Calculated properties

otherwise H-covered diamond(001)-2×1, reaction Cl* + H* → HCl(g) (recombinative desorption) at the two atoms of one dimer (C-Cl and C-H), 1.01 nm² cell by r2SCAN+rVV10 (remark: this method missed its lab check on barriers; the products lie above the transition state; the saddle covers only part of the step) -> activation energy E_a 2.67 eV, overall energy barrier including desorption (largest rise from any state to a later one) 3.23 eV
Al in place of Hf at the 180° domain wall on (010) in polar orthorhombic (Pca21) Hf0.5Zr0.5O2, with the tetragonal pattern kept and the polar layers in register, cations ordered in planes that alternate along c, at +1% biaxial strain across the polar axis, charge -1, defect at (0, 0, 0) of the non-polar parent's cell, one defect per 53 Å² of wall by r2SCAN+rVV10 -> minimum bond length at Al in the minimum-energy configuration at the domain wall 1.82 angstrom, Q_B(Al), lowest-energy site at the wall 2.58 e, shortest aluminum bond in the energetically preferred domain 1.89 angstrom, QTAIM (Bader) net charge of Al in its favored domain 2.59 e
amorphous InGaZnO4 cooled from the melt at 3 K/ps, H atom (of a hydroxyl; nearest O at 0.974 and 2.20 Å; its O has In at 2.19 Å (which has 5 O), In at 2.19 Å (6 O), In at 2.30 Å (5 O)) at an O vacancy holding two H (charge +2; as one H on metal and a hydroxyl; the missing O was bonded to 2 In and 1 Zn; nearest metals In at 2.1 Å, Zn at 2.1 Å, In at 2.2 Å, Ga at 2.9 Å and Zn at 3.4 Å) by LAK on r2SCAN geometries (remark: such values missed their lab check, which had only other elements; a learned potential made the glass) -> ²H quadrupolar coupling constant (C_Q) 0.274 MHz, EFG asymmetry parameter η 0.05
one magnesium atom on an unsupported 1H-phase MoSe2 monolayer with one selenium vacancy on the upper side, at the transition state for passing through by r2SCAN+rVV10 -> out-of-plane position relative to the sheet center plane -2.64 angstrom, Bader charge on the Mg atom 1.60 e, r_min(Mg–Se) 2.40 angstrom, r_min(Mg–Mo) 2.86 angstrom, sheet distortion energy (E_dist) 4.58 eV
two-atom system of uncharged Nb and Ir in free space, lowest electronic state found, relative to the separate atoms by scalar-relativistic ωB97M-V (remark: not checked against measurements) -> interatomic potential at 0.8 Å 651.5 eV, interatomic potential at 0.9 Å 385.3 eV, interatomic potential at 1 Å 229.8 eV
clean TiN(100) surface, recoil ejection of N from the surface, kick 50° from the outward normal at a random open azimuth to the N atom, which has 5 N-Ti bonds to the surface and is outermost, 0.71 nm² cell at 0 K by r2SCAN molecular dynamics (remark: not checked against measurements; it probably has to squeeze past another atom) -> critical recoil energy 12.0 eV, threshold recoil energy normalized to the frozen-atom removal energy 1.43
F-terminated amorphous Al2O3 (7.2 F nm⁻²), Cl atom (bonded to Si) of intact adsorbed SiH2Cl2, coverage 0.90 per nm² by HSE06 ΔSCF on r2SCAN+rVV10 geometries (remark: not checked against measurements; one small patch, and a learned potential made the glass; the surface is metastable, as it has a lower form) -> Cl 2p3/2 binding energy shift relative to Cl bonded to Si in gas-phase SiH2Cl2 0.14 eV
the reaction Al(C2H5)3* → Al(C2H5)2* + C2H5* on Al-terminated θ-CuAl2(001) by optB88-vdW//rev-vdW-DF2 (remark: the same calculation in rev-vdW-DF2 missed its lab check; the saddle has no imaginary mode on a rigid slab) -> activation energy from the adsorbed reactant 0.23 eV, E_TS − E(gas-phase reactant) -1.07 eV
diamond cubic Si, As_Si, charge +1, no free-carrier scattering by r2SCAN + T-matrix and Boltzmann transport (remark: this method missed its lab check on dopants that give free carriers) -> lattice contribution to the thermal conductivity at 300 K with 1 × 10¹⁷ defects per cm³ 165 W m⁻¹ K⁻¹, κ_lat(300 K) at a defect concentration of 1×10¹⁸ cm⁻³ 163 W m⁻¹ K⁻¹, lattice thermal conductivity at 300 K for a defect concentration of 1 × 10¹⁹ cm⁻³ 150 W m⁻¹ K⁻¹, lattice heat conductivity for 1 × 10²⁰ defects per cubic centimetre at 300 K 101 W m⁻¹ K⁻¹, κ_L at 300 K with 1 × 10²¹ defects/cm³ 42.2 W m⁻¹ K⁻¹
B_ad on Co(0001) by r2SCAN+rVV10//rev-vdW-DF2 (remark: the same calculation in rev-vdW-DF2 missed its lab check) -> ΔE_form (ref. BH3(g) and H2(g)) -0.05 eV
INT2 structure on the aqueous-phase pathway for Si–Ge scission of SiH2F-GeH3 (a molecular model of SiGe) by the HF2⁻ anion, 3 further explicit waters, etchant at 1 mol/L, associative path; at this point: with the bond broken and a new group on the center by ωB97M-V/SMD//B3LYP-D4 -> Wiberg bond index of the Si–Ge bond to the leaving group 0.06, IAO partial charge of the central Si 1.48 e, IAO atomic charge on the departing Ge atom -0.38 e
CH3NH/W(110) by rev-vdW-DF2 -> adsorbate net charge from Bader charge analysis -0.51 e, work function change upon adsorption at one adsorbate per 1.14 nm² -0.49 eV, highest-frequency harmonic mode of the adsorbate 3319 cm⁻¹
HfCp(NMe2)3 adsorbed on bare bixbyite In2O3(111), coverage 0.56 per nm², intact by r2SCAN+rVV10 (remark: not checked against measurements) -> electronic adsorption energy ΔE_ads, exothermic negative -2.70 eV
the gas-phase ligand exchange HfI4 + Si2H6 → HfHI3 + SiH3SiH2I by transition-state theory with Eckart tunneling on PBE0-D3(BJ)//ωB97X-D3(BJ) (remark: not checked against measurements) -> log₁₀ of the second-order rate constant (cm³ molecule⁻¹ s⁻¹) in the infinite-pressure limit at 100 °C -25.8, log₁₀ of the second-order rate constant (cm³ molecule⁻¹ s⁻¹) in the infinite-pressure limit at 200 °C -23.4, log₁₀ of the second-order rate constant (cm³ molecule⁻¹ s⁻¹) in the infinite-pressure limit at 300 °C -21.8, log₁₀ of the second-order rate constant (cm³ molecule⁻¹ s⁻¹) in the infinite-pressure limit at 400 °C -20.7
B on Ta's site in amorphous Ta4N5, mean over sites by DFT-r2SCAN (remark: not checked against measurements; a learned potential made the glass) -> ΔE_sub, reference: bulk B, bulk Ta 1.31 eV
P at the Σ19 (116)[1-10] symmetric tilt grain boundary in bcc Mo, most stable interstitial site, one solute atom per 0.61 nm² by DFT-r2SCAN (remark: this method missed its lab check) -> ΔE_seg (bulk Mo substitutional reference, negative = exothermic segregation) -2.32 eV
gas-phase reaction GeH3(OEt) → GeH2 + EtOH by r2SCAN-D4//PBE0-D3(BJ) (remark: not checked against measurements) -> reaction enthalpy change, ΔH_rxn (298 K) 187.8 kJ/mol
the gas-phase dissociative ionization e⁻ + SnCl(NMe2) → SnCl + NMe2⁺ + 2 e⁻ by B2GP-PLYP-D3(BJ)//ωB97X-D3(BJ) (remark: not checked against measurements; a ground state's spin is unsure; the ion is taken intact, though it has a lower isomer) -> E_th (thermochemical, 0 K) 11.68 eV
cyclo-[C(C(C)(CH2))CH(O)CC(C)CHCH] on Ru(0001) by r2SCAN+rVV10//rev-vdW-DF2 (remark: the same calculation in rev-vdW-DF2 missed its lab check) -> energy of formation from CH4(g), H2O(g) and H2(g) 12.44 eV
a Si dangling bond (backed by three C) near the interface of SiO2 on 4H-SiC(1-100), 0.3 Å into the 4H-SiC from interface 1, Fermi level at the VBM of 4H-SiC, against H2 molecules by DFT-r2SCAN (remark: one site in one model; not checked against measurements) -> defect formation energy from the H-passivated site, charge state +1 0.47 eV, defect formation energy from the H-passivated site, charge state 0 1.56 eV, defect formation energy from the H-passivated site, charge state -1 4.10 eV
reaction RuO2Br2(g) + e⁻ → RuO2Br⁺(g) + Br⁻(g) + e⁻ by PBE0-D3(BJ)//ωB97X-D3(BJ) (remark: not checked against measurements; a ground state's spin is unsure) -> E_th (thermochemical, 0 K) 8.89 eV
wurtzite GaN [P6_3mc], Os_Ga, net spin 2 μB at charge +3 and 1 μB at charge +2 by DD-r2SCAN -> (+3/+2) thermodynamic transition level above the valence band edge 0.65 eV, (+3/+2) thermodynamic transition level below the conduction band edge 3.04 eV
amorphous HfO2 with 6.7 OH/nm², reaction O-H* + HfCp2Cl2 → O-Hf(C5H5)2Cl* + HCl (HfCp2Cl2 = dichlorobis(cyclopentadienyl)hafnium) at a full inhibitor layer of (dimethylamino)trimethylsilane (bound by SiMe3(NMe2) + H* → SiC3H9* + C2H7N; 2.5 per nm²), less one molecule per cell,, 1.19 nm² cell, gas at 10 Pa by transition-state theory on rev-vdW-DF2//r2SCAN+rVV10 (remark: not checked against measurements; from a constrained structure, not a true saddle; one patch of a glass that a learned potential made; with estimated vibrations) -> lg(r_net / s⁻¹) per site, competing pathways excluded, T = 150 °C -8.6, lg(r_net / s⁻¹) per site, competing pathways excluded, T = 250 °C -7.1, lg(r_net / s⁻¹) per site, competing pathways excluded, T = 350 °C -6.0
As on S's site in free-standing monolayer 1T-ZrS2 by DFT-HSE06 (remark: such sites, shapes and spins missed their lab check) -> N_↑ − N_↓ (q = 0) 1 μ_B, d_min(As–Zr) in charge state 0 2.69 angstrom, Bader charge of As for the defect in charge state 0 -0.84 e, N_↑ − N_↓ (q = -1) 0.0 μ_B, d_min(As–Zr) in charge state -1 2.62 angstrom, Bader charge of As for the defect in charge state -1 -1.14 e